First-principles data

1. CrCuGa2 (space group P4/mmm, no. 123): r2SCAN meta-GGA unscreened Drude plasma frequency ħω_p 4.27 eV, lowest plasmon energy ħω_pl 15.30 eV, fraction of incident sunlight absorbed by an opaque specimen 44 %, luminous transmittance of a 10 nm thick film 15 %, interband ε_2 averaged over 800–2500 nm 25
2. ScAu5Zn4 (space group P4/mmm, no. 123): r2SCAN meta-GGA unscreened Drude plasma frequency ħω_p 6.89 eV, minimum unscreened plasma energy over polarizations 5.39 eV, lowest plasmon energy ħω_pl 11.72 eV, plasmonic figure of merit −ε′/ε″ at 633 nm 0.89, fraction of incident sunlight absorbed by an opaque specimen 23 %, luminous transmittance of a 10 nm thick film 32 %
3. ZrFeZn (space group Imma, no. 74): r2SCAN meta-GGA unscreened Drude plasma frequency ħω_p 3.88 eV, minimum unscreened plasma energy over polarizations 3.49 eV, lowest plasmon energy ħω_pl 15.71 eV, plasmonic figure of merit −ε′/ε″ at 633 nm 0.04, fraction of incident sunlight absorbed by an opaque specimen 41 %, luminous transmittance of a 10 nm thick film 24 %
4. ScMg4Ag5 (space group P4/mmm, no. 123): r2SCAN meta-GGA unscreened Drude plasma frequency ħω_p 6.35 eV, minimum unscreened plasma energy over polarizations 5.84 eV, lowest plasmon energy ħω_pl 9.15 eV, plasmonic figure of merit −ε′/ε″ at 633 nm 0.76, fraction of incident sunlight absorbed by an opaque specimen 24 %, luminous transmittance of a 10 nm thick film 28 %
5. ZrNb2Ir (space group F-43m, no. 216): r2SCAN meta-GGA unscreened Drude plasma frequency ħω_p 4.97 eV, lowest plasmon energy ħω_pl 14.13 eV, plasmonic figure of merit −ε′/ε″ at 633 nm 0.14, fraction of incident sunlight absorbed by an opaque specimen 33 %, luminous transmittance of a 10 nm thick film 13 %, interband ε_2 averaged over 800–2500 nm 65
6. Zr3AuN (space group Pm-3m): r2SCAN meta-GGA unscreened Drude plasma frequency ħω_p 3.83 eV, lowest plasmon energy ħω_pl 3.56 eV, spectral width of the transmission window above the plasmon 0.00 eV, fraction of incident sunlight absorbed by an opaque specimen 47 %, luminous transmittance of a 10 nm thick film 20 %, interband ε_2 averaged over 800–2500 nm 21
7. ZrTi6Sb6 (space group P6/mmm, no. 191): r2SCAN meta-GGA unscreened Drude plasma frequency ħω_p 2.86 eV, minimum unscreened plasma energy over polarizations 2.80 eV, lowest plasmon energy ħω_pl 17.49 eV, fraction of incident sunlight absorbed by an opaque specimen 47 %, luminous transmittance of a 10 nm thick film 24 %, bandwidth of hyperbolic dispersion 0.00 eV
8. Ta5W3 (space group Cmmm, no. 65): r2SCAN meta-GGA unscreened Drude plasma frequency ħω_p 7.23 eV, minimum unscreened plasma energy over polarizations 6.88 eV, lowest plasmon energy ħω_pl 23.66 eV, plasmonic figure of merit −ε′/ε″ at 633 nm 0.10, fraction of incident sunlight absorbed by an opaque specimen 35 %, luminous transmittance of a 10 nm thick film 28 %